Calculated properties

crystal, case, method, ballistic conductance per area (across the (001) plane) [×10¹⁵ S/m²], ballistic conductance per area (across the (110) plane) [×10¹⁵ S/m²], ballistic conductance per area (across the (111) plane) [×10¹⁵ S/m²]
half-Heusler MgCuSn, r2SCAN-optimized geometry, r2SCAN, 0.704, 0.686, 0.712